Relaxed structures from a DFT study of Li on Mg's site next to Sc on Mg's site in MgO (Fm-3m)

They can include metastable forms, forms that only their symmetry keeps from distorting, and reference structures, such as a clean host or a free molecule. Many lattices were held, and may come from another functional. Learned potentials proposed many of the starting structures, and made any amorphous part.

A supercell with the defect (1 Li, 78 Mg, 80 O and 1 Sc atoms, charge +1, net moment 1 μB), relaxed in HSE06:
160
Lattice="4.2038 8.4076 -8.4076 8.4076 8.4076 4.2038 8.4076 -8.4076 4.2038" pbc="T T T"
O 8.409 4.204 -6.302
Mg 4.201 6.314 -6.323
O 6.305 6.307 -6.304
Mg 8.406 6.306 -6.303
Mg 6.281 8.405 -6.312
O 8.409 8.408 -6.304
Mg 8.415 10.509 -6.296
O 8.398 2.108 -4.204
Mg 10.464 2.079 -4.202
Mg 4.205 4.213 -4.209
O 6.302 4.205 -4.2
Mg 8.4 4.205 -4.205
O 10.531 4.193 -4.205
Mg 12.603 4.329 -4.197
O 4.201 6.305 -4.203
Mg 6.301 6.308 -4.205
O 8.411 6.303 -4.205
Mg 10.498 6.326 -4.206
O 6.306 8.408 -4.202
Mg 8.401 8.41 -4.209
O 10.508 8.412 -4.205
O 8.405 10.511 -4.205
Mg 10.509 10.513 -4.206
O 10.503 12.606 -4.207
Mg 12.608 12.602 -4.201
Li 12.548 16.611 -4.139
Mg 6.324 -0.001 -2.102
O 8.409 0.001 -2.102
Mg 10.532 0.001 -2.123
O 12.615 0.013 -2.08
O 2.092 2.098 -2.092
Mg 4.239 2.13 -2.104
O 6.306 2.101 -2.102
Mg 8.407 2.1 -2.099
O 10.517 2.104 -2.109
Mg 12.608 2.078 -2.057
O 14.708 2.102 -2.107
O 4.195 4.203 -2.096
Mg 6.311 4.21 -2.102
O 8.413 4.204 -2.105
Mg 10.507 4.195 -2.105
O 12.611 4.194 -2.123
Mg 14.715 4.205 -2.093
O 6.305 6.305 -2.101
Mg 8.403 6.302 -2.108
O 10.514 6.307 -2.106
Mg 12.614 6.324 -2.095
O 14.707 6.305 -2.105
Mg 16.818 6.308 -2.099
O 8.411 8.406 -2.105
Mg 10.509 8.413 -2.12
O 12.609 8.413 -2.099
Mg 14.719 8.413 -2.105
Mg 8.405 10.514 -2.113
O 10.508 10.508 -2.103
Mg 12.615 10.515 -2.106
O 14.712 10.509 -2.099
Mg 10.512 12.619 -2.112
O 12.61 12.606 -2.095
Mg 14.71 12.607 -2.098
O 10.504 -4.205 0.007
Mg 6.312 -2.106 0.002
O 8.409 -2.107 0.005
Mg 10.513 -2.095 -0.005
O 2.15 0.008 -0.004
Mg 4.244 -0.007 0.032
O 6.31 -0.001 -0.002
Mg 8.416 0.003 -0.005
O 10.509 0.001 0.001
Mg 12.609 -0.004 0.008
Mg 2.147 2.105 0.039
O 4.21 2.104 -0.004
Mg 6.316 2.106 0.003
O 8.41 2.103 -0.004
Mg 10.507 2.097 0.003
O 12.612 2.108 0.009
Mg 14.716 2.099 0.005
Mg 4.216 4.209 0.004
O 6.307 4.206 -0.002
Mg 8.407 4.201 -0.001
O 10.514 4.204 -0.001
Mg 12.613 4.199 0.005
O 14.709 4.205 -0.002
Mg 16.819 4.207 -0.002
Mg 6.304 6.306 0
O 8.414 6.306 0.001
Mg 10.506 6.277 -0.029
O 12.606 6.306 0.001
Mg 14.719 6.303 -0.001
O 16.816 6.306 -0.003
Mg 18.934 6.314 0.001
Mg 8.376 8.401 -0.04
O 10.513 8.409 0.006
Mg 12.637 8.411 -0.023
O 14.71 8.407 0.002
Mg 16.81 8.405 -0.001
O 18.896 8.421 -0.004
Mg 10.512 10.538 -0.036
O 12.604 10.508 0.009
Mg 14.716 10.514 -0.002
Mg 6.297 -4.202 2.102
O 8.408 -4.221 2.131
Mg 10.509 -4.189 2.101
O 6.311 -2.103 2.105
Mg 8.408 -2.078 2.093
O 10.504 -2.104 2.108
Mg 12.612 -2.099 2.102
Mg 6.312 0.005 2.106
O 8.408 0.005 2.099
Mg 10.511 0.006 2.101
O 12.61 -0.001 2.105
Mg 14.706 -0.001 2.096
O 6.306 2.102 2.099
Mg 8.408 2.102 2.101
O 10.511 2.101 2.102
Mg 12.611 2.1 2.105
O 14.714 2.102 2.102
Mg 6.304 4.2 2.104
O 8.411 4.198 2.094
Mg 10.508 4.185 2.106
O 12.611 4.206 2.104
Mg 14.719 4.2 2.101
O 16.816 4.206 2.1
O 6.305 6.307 2.1
Mg 8.372 6.281 2.122
O 10.508 6.31 2.104
Mg 12.641 6.277 2.107
O 14.714 6.307 2.102
Mg 16.822 6.309 2.097
O 18.919 6.307 2.1
O 8.412 8.416 2.054
Sc 10.474 8.404 2.137
O 12.605 8.408 2.099
O 8.412 -6.294 4.199
O 10.479 -4.222 4.203
O 8.407 -2.071 4.204
Mg 10.519 -2.078 4.205
O 12.605 -2.107 4.205
Mg 8.41 0.015 4.202
O 10.511 0.005 4.205
Mg 12.615 0.003 4.206
O 14.711 0 4.203
O 8.407 2.102 4.204
Mg 10.511 2.102 4.204
O 12.614 2.104 4.205
Mg 14.703 2.101 4.196
O 16.819 2.104 4.196
O 10.516 4.198 4.204
Mg 12.611 4.201 4.208
O 14.718 4.203 4.208
Mg 16.814 4.21 4.19
O 8.412 6.251 4.199
Mg 10.489 6.281 4.24
O 12.611 6.305 4.201
O 12.606 -4.205 6.3
O 12.609 0.001 6.304
Mg 14.719 -0.002 6.329
Mg 12.606 2.1 6.302
O 14.718 2.102 6.311
Mg 16.776 2.106 6.26
